GGA-PBEsol run on platinum nickel boride (PtNiB₂) in Pmn2₁ finished: bulk modulus = 236 GPa
r²SCAN run on Hg₂Zn₄TeSSe₄ in C2, strained +3.6% in shear between [100] and [010] finished: energy relative to the unstrained cell = 3.159 meV/atom, shear stress = 1.120 GPa
MACE-MPA-0 (machine-learned potential) run on ordered CdSe₀.₇₅Te₀.₂₅ in Cm finished: formation energy = -0.59 eV/atom
PET-OMat-S (machine-learned potential) run on Pb₅C₃Ge₂ in I4̄m2 finished: elastic constant C44 = 29.57 GPa, Poisson's ratio (Hill average) = 0.366, longitudinal speed of sound in a polycrystal = 3.053 km/s, transverse speed of sound in a polycrystal = 1.405 km/s, elastic Debye temperature = 162.5 K
TM run on tantalum tungsten silicide (Ta₃WSi₂) in Fmm2 finished: density of states within about 0.2 eV of the Fermi level = 0.714 states/eV per atom
TASK run on Ga₂AlP₂As in I4̄m2, pressure: 2 GPa finished: calculated smallest direct gap = 2.356 eV
AM05 run on titanium iridium phosphide (TiIrP) in F4̄3m finished: electron effective mass = 0.55 m_e
GGA-PBEsol run on calcium germanide (CaGe) in Cmcm, +3% (001) biaxial strain (remark: without LO-TO splitting) finished: highest zone-center phonon = 215 cm-1
LDA run on zirconium tin oxide (ZrSn₂O₆) in P3̄1m finished: bulk modulus = 207 GPa
r²SCAN run on MgAu3 in I4/mmm, on the lattice of TiAu3 finished: calculated band gap = 0.00 eV
r²SCAN run on BeZnTeSe in Cc (remark: doubtful) finished: electron effective mass = 0.28 m_e
GGA-PBEsol run on Lu-Ir-Ga compound Lu₂Ir₃Ga in R3̄m finished: bulk modulus = 190 GPa
GGA-PBEsol run on silver nickel aluminum oxide (AgNi₂AlO₄) in I4̄2m finished: lowest optical phonon at the zone centre (negative if imaginary) = 48.31 cm⁻¹
SG4 run on TaNb₂Mn₃Co₃Ga₃ in Imm2 finished: density of states within about 0.4 eV of the Fermi level = 0.551 states/eV per atom, energy of mixing from TaMnCoGa and NbMnCoGa in the F-43m structure = -0.197 meV/atom
r²SCAN run on MgTl2SiSe4 in I-42m, +2% biaxial strain in the (001) plane, other dimensions held finished: calculated band gap = 1.02 eV
HSE run on InGa₃P₂Sb₂ in P4̄m2, -3% (001) biaxial strain finished: lattice constant a = 4.054 Å, lattice constant c = 12.14 Å, density = 5.238 g/cm³, mean distance to the nearest neighbour = 2.493 Å, shortest distance from P to its first shell of neighbours = 2.408 Å, longest distance from P to its first shell of neighbours = 2.542 Å
HSEsol+SOC run on Ti-W-Al compound Ti₂WAl₃ in Cmmm finished: volume = 15.3 Å³/atom
GGA-PBEsol run on Pb₂Be₂SSe₃ in P3m1 (remark: without LO-TO splitting) finished: highest zone-center phonon = 459 cm-1
TASK run on ordered Mg₀.₅Hg₀.₅S in P3m1 finished: calculated smallest direct gap = 1.962 eV
LDA run on hafnium indium carbide in R3m finished: volume = 16.7 Å³/atom
AM05 run on zirconium niobium nitride (Zr₃NbN₄) in Pmm2 finished: density of states within about 0.2 eV of the Fermi level = 0.376 states/eV per atom
PET-MAD-S 1.6 (machine-learned potential) run on Fr₃CsBr₄Cl₄ in Amm2 finished: transverse speed of sound in a polycrystal = 1.388 km/s, elastic Debye temperature = 133.6 K
GGA-PBEsol run on Sc-Cu-In compound ScCu₄In in F4̄3m, +2.4% [001] uniaxial strain, lateral dimensions fixed finished: density of states within about 0.2 eV of the Fermi level = 0.116 states/eV per atom, energy relative to the unstrained cell = 4.946 meV/atom, uniaxial stress, positive in tension = 4.529 GPa
GGA-PBEsol run on ordered ZnS₀.₅Se₀.₅ in P3m1, -0.5% (0001) biaxial strain (remark: without LO-TO splitting) finished: highest zone-center phonon = 303 cm-1